Simulation summary

tBuSH adsorbed on α-cristobalite SiO2(101) with 4.9 single silanols per nm² (molecularly adsorbed at 0.61 per nm²) was studied in ωB97M-V//r²SCAN+rVV10 (remark: the same calculation in r2SCAN+rVV10 missed its lab check), where its E_ads (negative for stable adsorption) equals -0.60 eV.